MgKTeI in P3m1 by mBEEF -> formation enthalpy -1.3 eV per atom